Calculated properties

Sr on Sb's site in BiSbTe3 (P2/m) (an ordered alloy, with the pure elements as reservoirs) was studied in HSE06 (remark: an unsure finite-size correction; not checked against measurements), where its ΔHf (EF = E_VBM + Eg/2) equals -3.21 eV, its energetically most favorable charge state, Fermi level halfway between VBM and CBM equals -1 e and its formation energy at the VBM for charge state -1 equals -2.89 eV. The O interstitial (O_i) in tetragonal ordered In0.5Al0.5P (P-4m2) (using elemental reference phases for the atomic chemical potentials) was studied in r²SCAN with HSE06 band edges (remark: a lower state may be missing; not checked against measurements), where its ΔHf (EF = E_VBM + Eg/2) equals -2.16 eV and its energetically most favorable charge state, Fermi level halfway between VBM and CBM equals 0.00 e. Within r²SCAN+rVV10 with HSE06 band edges, Rh on Mo's site in 2H-MoSe2 (P63/mmc) (with the pure elements as reservoirs) (remark: not checked against measurements) is found to have a ΔHf (EF = E_VBM + Eg/2) of 3.02 eV and an energetically most favorable charge state, Fermi level halfway between VBM and CBM of 0.00 e. Mn on B's site in Al7BN8 (Cm) (an ordered alloy, in the growth that favours it most, with chemical potentials relative to the elements of -0.43 eV for Mn and -1.72 eV for B) was studied in r²SCAN with HSE06 band edges (remark: the host itself is unstable; the chemical potentials are unsure; not checked against measurements), where its ΔHf (EF = E_VBM + Eg/2) equals -1.42 eV. Within rev-vdW-DF2 with HSE06 band edges, substitutional Si on the P site (Si_P) in cubic ordered Ga0.75Al0.25P (P-43m) (atomically ordered alloy, each species in equilibrium with its pure elemental phase) (remark: not checked against measurements) is found to have a ΔHf (EF = E_VBM + Eg/2) of 1.54 eV and an energetically most favorable charge state, Fermi level halfway between VBM and CBM of -1 e. Within rev-vdW-DF2 with HSE06 band edges, interstitial Ar in 1T-HfS2 (P-3m1) (with the pure elements as reservoirs) (remark: a lower state may be missing; not converged with the cell's size; not checked against measurements) is found to have a ΔHf (EF = E_VBM + Eg/2) of 2.76 eV and an energetically most favorable charge state, Fermi level halfway between VBM and CBM of 0.00 e. Within rev-vdW-DF2 with HSE06 band edges, substitutional vanadium on the Ga site in cubic GaSb (using elemental reference phases for the atomic chemical potentials) (remark: an unsure finite-size correction; not checked against measurements) is found to have a ΔHf (EF = E_VBM + Eg/2) of 1.65 eV and an energetically most favorable charge state, Fermi level halfway between VBM and CBM of 0.00 e. Within r²SCAN with HSE06 band edges, substitutional Er on the Al site (Er_Al) in cubic AlP (using elemental reference phases for the atomic chemical potentials) (remark: the guest's 4f shell is frozen; not checked against measurements) is found to have a ΔHf (EF = E_VBM + Eg/2) of 0.01 eV and an energetically most favorable charge state, Fermi level halfway between VBM and CBM of 0.00 e. Substitutional Ga on the Al site (Ga_Al) in cubic ordered In0.25Al0.75P (P-43m) (atomically ordered alloy, each species in equilibrium with its pure elemental phase) was studied in HSE06 (remark: not checked against measurements), where its ΔHf (EF = E_VBM + Eg/2) equals 0.47 eV, its energetically most favorable charge state, Fermi level halfway between VBM and CBM equals 0.00 e and its formation energy at the VBM for charge state 0 equals 0.47 eV. Within HSE06, interstitial Al in zinc-blende CdTe (F-43m) (with the pure elements as reservoirs) (remark: a lower state may be missing; not checked against measurements) is found to have a ΔHf (EF = E_VBM + Eg/2) of 1.73 eV, an energetically most favorable charge state, Fermi level halfway between VBM and CBM of 3 e and a formation energy at the VBM for charge state +3 of -0.63 eV. The Ar interstitial (Ar_i) in rhombohedral YOF (R-3m) (using elemental reference phases for the atomic chemical potentials) was studied in rev-vdW-DF2 with HSE06 band edges (remark: a lower state may be missing; not checked against measurements), where its ΔHf (EF = E_VBM + Eg/2) equals 4.42 eV and its energetically most favorable charge state, Fermi level halfway between VBM and CBM equals 0.00 e. Within HSE06, substitutional In on the Bi site (In_Bi) in tellurobismuthite (Bi2Te3) (using elemental reference phases for the atomic chemical potentials) (remark: not checked against measurements) is found to have a ΔHf (EF = E_VBM + Eg/2) of -0.15 eV, an energetically most favorable charge state, Fermi level halfway between VBM and CBM of 0.00 e, a formation energy at the VBM for charge state 0 of -0.15 eV, a formation energy at the VBM for charge state -1 of 0.68 eV and a formation energy at the VBM for charge state -2 of 1.54 eV. Within r²SCAN with HSE06 band edges, substitutional Ce on the Zn site (Ce_Zn) in orthorhombic ordered Mg0.5Zn0.5O (Pmc21) (atomically ordered alloy, each species in equilibrium with its pure elemental phase) (remark: an unsure finite-size correction; not checked against measurements) is found to have a ΔHf (EF = E_VBM + Eg/2) of -4.05 eV and an energetically most favorable charge state, Fermi level halfway between VBM and CBM of 2 e. Within r²SCAN with HSE06 band edges, the K interstitial (K_i) in zinc-blende ZnS (using elemental reference phases for the atomic chemical potentials) (remark: a lower state may be missing; not checked against measurements) is found to have a ΔHf (EF = E_VBM + Eg/2) of 2.24 eV and an energetically most favorable charge state, Fermi level halfway between VBM and CBM of 1 e. The H interstitial (H_i) in cubic ordered AlSb0.75As0.25 (P-43m) (atomically ordered alloy, each species in equilibrium with its pure elemental phase) was studied in rev-vdW-DF2 with HSE06 band edges (remark: a lower state may be missing; not checked against measurements), where its ΔHf (EF = E_VBM + Eg/2) equals 0.99 eV and its energetically most favorable charge state, Fermi level halfway between VBM and CBM equals -1 e. Substitutional B on the Sb site (B_Sb) in stibnite Sb2S3 (Pnma) (Wyckoff position 4c, 6-fold coordinated by S, mean distance 2.84 Å, elemental reservoirs) was studied in r²SCAN+rVV10 with HSE06 band edges (remark: not checked against measurements), where its ΔHf (EF = E_VBM + Eg/2) equals 0.43 eV and its energetically most favorable charge state, Fermi level halfway between VBM and CBM equals 0.00 e. Within rev-vdW-DF2 with HSE06 band edges, substitutional Pt on the Ta site (Pt_Ta) in Aurivillius-phase SrBi2Ta2O9 (Cmc21) (using elemental reference phases for the atomic chemical potentials) (remark: not checked against measurements) is found to have a ΔHf (EF = E_VBM + Eg/2) of 9.07 eV and an energetically most favorable charge state, Fermi level halfway between VBM and CBM of -1 e. Within r²SCAN+rVV10 with HSE06 band edges, the Fe interstitial (Fe_i) in tetragonal ordered AlSb0.5As0.5 (P-4m2) (atomically ordered alloy, each species in equilibrium with its pure elemental phase) (remark: a lower state may be missing; not checked against measurements) is found to have a ΔHf (EF = E_VBM + Eg/2) of 1.70 eV and an energetically most favorable charge state, Fermi level halfway between VBM and CBM of 1 e. Substitutional Na on the Be site (Na_Be) in bromellite (BeO) (using elemental reference phases for the atomic chemical potentials) was studied in r²SCAN with HSE06 band edges (remark: not converged with the cell's size; not checked against measurements), where its ΔHf (EF = E_VBM + Eg/2) equals 3.85 eV and its energetically most favorable charge state, Fermi level halfway between VBM and CBM equals -1 e. Substitutional Sr on the Ba site (Sr_Ba) in tetragonal BaTiO3 (using elemental reference phases for the atomic chemical potentials) was studied in rev-vdW-DF2 with HSE06 band edges (remark: the perfect host is probably unstable at 0 K; not checked against measurements), where its ΔHf (EF = E_VBM + Eg/2) equals -0.05 eV and its energetically most favorable charge state, Fermi level halfway between VBM and CBM equals 0.00 e. Substitutional Ti on the La site (Ti_La) in rhombohedral LaAlO3 (using elemental reference phases for the atomic chemical potentials) was studied in r²SCAN with HSE06 band edges (remark: not checked against measurements), where its ΔHf (EF = E_VBM + Eg/2) equals 3.96 eV and its energetically most favorable charge state, Fermi level halfway between VBM and CBM equals 1 e. Substitutional Ag on the Al site (Ag_Al) in monoclinic ordered Ga0.125Al0.875N (Cm) (ordered compound, not a random alloy, Wyckoff site 2a, 4 × N at d_avg = 1.90 Å, Δμi = 0 for every element i (relative to the pure element)) was studied in r²SCAN with HSE06 band edges (remark: not converged with the cell's size; not checked against measurements), where its ΔHf (EF = E_VBM + Eg/2) equals 7.52 eV and its energetically most favorable charge state, Fermi level halfway between VBM and CBM equals -1 e. Within r²SCAN with HSE06 band edges, palladium incorporated on the dysprosium sublattice in cubic Dy₂O₃ (Wyckoff site 8a, coordination number 6 with O ligands, mean distance 2.28 Å, each chemical potential equal to the energy per atom of the pure element) (remark: the guest's 4f shell is frozen; not checked against measurements) is found to have a ΔHf (EF = E_VBM + Eg/2) of 9.26 eV and an energetically most favorable charge state, Fermi level halfway between VBM and CBM of -1 e. Within r²SCAN+rVV10 with HSE06 band edges, substitutional Bi on the Se site (Bi_Se) in triclinic ordered GeSe0.25S0.75 (P-1) (atomically ordered alloy, each species in equilibrium with its pure elemental phase) (remark: not checked against measurements) is found to have a ΔHf (EF = E_VBM + Eg/2) of 1.87 eV and an energetically most favorable charge state, Fermi level halfway between VBM and CBM of -1 e.